Calculated properties

| formula | case | functional | remark | result |
|---|---|---|---|---|
| alpha-cristobalite SiO2 (101) surface bearing 4.9 F per square nanometre | ligand transfer F* + NbCl5 → Cl* + NbFCl4, which hands Cl to a top Si atom (originally bonded to 3 O and 1 F), A = 1.63 nm² per surface cell | transition-state theory on HSE06-D3(BJ)//r²SCAN+rVV10 | r2SCAN+rVV10 missed its lab check on barriers; a higher saddle may lie on the way | log10 r (r in s⁻¹ per free site) from the gas phase at 1 Torr, 150 °C -8.0; log10 r (r in s⁻¹ per free site) from the gas phase at 1 Torr, 250 °C -6.5; log10 r (r in s⁻¹ per free site) from the gas phase at 1 Torr, 350 °C -5.5; log10(k/s⁻¹) from the adsorbed state at 150 °C -1.1; log10(k/s⁻¹) from the adsorbed state at 250 °C 1.3; log10(k/s⁻¹) from the adsorbed state at 350 °C 3.0 |
| BuSH adsorbed on amorphous Si2N2O with 1.7 NH2, 3.4 OH and 3.4 NH per nm² | non-dissociative adsorption, θ = 0.85 nm⁻² | ωB97M-V//r²SCAN+rVV10 | not checked against measurements; one small patch, and a learned potential made the glass; the surface is metastable, as it has a lower form | adsorption energy E_ads (negative = exothermic) -0.72 eV |
| gas-phase dissociative electron attachment e⁻ + InCl2(dmp) → InCl(dmp) + Cl⁻ | dmp: 3-dimethylaminopropyl | B2GP-PLYP-D3(BJ)//ωB97X-D3(BJ) | not checked against measurements | thermochemical threshold Eth(0 K) 0.69 eV |
| m-HfO2 | interstitial H paired with a N-on-O substitution, q = +2, 3-fold coordinated O site, host O–Hf bond lengths 2.04–2.14 Å | r2SCAN | - | Bader effective charge of an individual O atom at a distance of 1.7 Å from the defect center -0.91 e; Bader effective charge of an individual O atom at a distance of 2.3 Å from the defect center -1.30 e; Hf Bader charge averaged over 2 atoms located 2.4 Å from the center of the defect 2.60 e; Bader effective charge of an individual O atom at a distance of 2.6 Å from the defect center -1.36 e; O Bader charge averaged over 2 atoms located 2.7 Å from the center of the defect -1.35 e; Bader effective charge of an individual Hf atom at a distance of 2.7 Å from the defect center 2.65 e |